DFT results

Formula; Space group; Method; Result; experiment
FePdPtAg intermetallic; P4mm, no. 99; r2SCAN; "site moments (Fe) 3.43 μB; site moments (Pd) 0.29 μB; site moments (Pt) 0.36 μB"; -
Bi3O4Br; Pnna; r2SCAN; mean electron effective mass 0.38 m_e; -
Ti5Ga; P-62m; r2SCAN; "states at the Fermi level per eV per atom of its element (Ti 3d) 0.86; states at the Fermi level per eV per atom of its element (Ga 4s) 0.013; states at the Fermi level per eV per atom of its element (Ga 4p) 0.16"; -
Ba8Pd5Ag intermetallic; I-4, no. 82; r2SCAN; formation energy -0.5 eV/atom; -
BrErO4W; P-1, no. 2; r2SCAN; "electrons per atom (filled shells, Br 4p) 5.5; band centre from the valence band top (filled shells, Br 4p) -1.30 eV"; -
paraelectric antimony sulphoiodide; Pnma, no. 62; r2SCAN+rVV10 shifted to the HSE06 gap; "refractive index at long wavelengths 3.08; electronic permittivity 9.49; refractive index at 589 nm 3.63; birefringence at long wavelengths 0.625; birefringence at 589 nm 0.983; onset of direct absorption at 1 per μm 2.42 eV"; SbSI (phase not stated): refractive index = 3.2 (single crystal, middle principal value, typical value), electronic permittivity = 10 (along c, 295 K)
La2AgGa4Al3 intermetallic; P-4m2, no. 115; r2SCAN; states at the Fermi level 0.23 per eV per atom; -
Pt6SnBi intermetallic; P4/mmm, no. 123; r2SCAN; "absorption of a small sphere in water (400 to 700 nm) 8.9 μm²/μm³; absorption of a small sphere in water (700 to 1350 nm) 2.8 μm²/μm³"; -